Calculated properties

α-cristobalite SiO2(101) with 4.9 single silanols per nm², surface O atom (bonded to Si, and to Al of the adsorbate; 0.3 Å below the adsorbate-free surface's top heavy atom) beside the adsorbed product of the step O-AlMe(OiPr)* + H → O-AlMe(OCMe2)* + H2 (earlier: AlMe2(OiPr) monomer binds at O-H and loses Me as CH4), coverage 0.61 per nm² by r2SCAN+rVV10 (remark: the product may have lower forms) -> bond length d(O-Si) 1.59 angstrom, oxygen–aluminum bond distance to the adsorbate 1.73 angstrom